First-principles data

Calculations on the dissociation of adsorbed SiCH3 into adsorbed CH3 and Si on Ni/Si-terminated NiSi(111) with rev-vdW-DF2 (remark: not checked against measurements) yield a surface reaction energy ΔE, each adsorbate in its own cell of -0.27 eV. Calculations on the As_Si–H_i complex in alpha-quartz SiO2 (N↑ − N↓ equivalent to 0 μB at q = +2 and 1 μB at q = +1) with DFT (r2SCAN) (remark: it has rearranged away from the named sites; one charge is never the lowest (negative U); the pair isn't bound at some charges; one vibration describes it poorly; such values missed their lab check) yield a Huang–Rhys factor on the q = +2 potential energy surface, starting from the q = +1 structure of 33, an energy of the effective phonon mode at charge +2, 1D configuration coordinate for the +2/+1 transition of 83 meV, a Huang–Rhys factor on the q = +1 potential energy surface, starting from the q = +2 structure of 33, an energy of the effective phonon mode at charge +1, 1D configuration coordinate for the +2/+1 transition of 89 meV and a PL FWHM (0 K, electron capture, initial charge +2) of 0.53 eV. Calculations on the gas-phase electron-impact dissociative ionization e + SiF3(NH3) → SiF3⁺ + NH3 + 2e with PBE0-D3(BJ)//ωB97X-D3(BJ) (remark: not checked against measurements) yield a reaction threshold energy from thermochemistry at 0 K of 9.73 eV. Calculations on Nb on Mo's site beside a vacancy of Se in free-standing monolayer 2H-MoSe2 with dielectric-dependent range-separated hybrid r²SCAN (remark: the defect holds the carrier little better than the perfect sheet does; such values missed their lab check) yield a (−/2−) double acceptor level above the valence band of 2.62 eV, a (−/2−) double acceptor level below the conduction band of -0.18 eV and a vacuum-referenced (-1/-2) charge transition level of -3.37 eV. Calculations on a C atom (in C4H11OSi; bonded to 3 H and C) of reacted SiMe3(OEt) (split into C4H11OSi (on Ru) and CH3 (on Ru)) on clean Ru(0001) (adsorbed at an areal density of 0.99/nm²) with r²SCAN on r²SCAN+rVV10 geometries (remark: other products may be lower; the hole is probably overscreened in this small cell; a charge-transfer final state, so the main line may lie higher) yield a net Bader charge of the core-ionized carbon atom, core-hole charge included of -1.10 e and a Bader electrons gained by the adsorbate upon core-hole creation (overestimates the charge transfer) of 0.53. With scalar-relativistic MP2, we obtain for a single gas-phase pair of neutral Se and Bi atoms (lowest state identified, atoms colliding head-on, vs. initial relative kinetic energy) (remark: not checked against measurements; lacks spin-orbit coupling, which matters here) a r_min(E = 1 eV) of 1.942 Å, a r_min(E = 3 eV) of 1.868 Å, a r_min(E = 10 eV) of 1.709 Å, a r_min(E = 30 eV) of 1.491 Å and a r_min(E = 100 eV) of 1.209 Å. Calculations on the reaction O-H* + HfCp(OMe)3 → O-Hf(C5H5)(OMe)2* + MeOH (HfCp(OMe)3 = (cyclopentadienyl)trimethoxohafnium) on amorphous WO3 with 4.1 OH/nm² (model of the native oxide on W) (1.46 nm² periodic slab model) with rev-vdW-DF2//r²SCAN+rVV10 (remark: not checked against measurements; one patch of a glass that a learned potential made) yield an E(adsorbed products) − E(separated reactants) of -1.58 eV, an energy of the separated products relative to the separated reactants of -1.56 eV and a desorption energy E_des of the gas-phase product of 0.02 eV. Calculations on D513 Cu2Al3(11-20) roughened by 0.5 monolayer of its own atoms on random lattice sites (2-sample average, 142 Å² lateral cell) with r²SCAN + Boltzmann transport (remark: this method missed its lab check on pure metals; a wider cell would probably scatter more) yield a 1 - p (0 for a specular surface) of 0.734, a resistivity increase due to surface scattering times film thickness, per surface, for thick films, averaged over the direction of current flow of 20.86 μΩ cm nm, a surface-scattering contribution to the resistivity–thickness product per surface, thick-film limit, current along [0001] of 24.90 μΩ cm nm and a surface-scattering contribution to the resistivity–thickness product per surface, thick-film limit, current along [1-100] of 16.80 μΩ cm nm.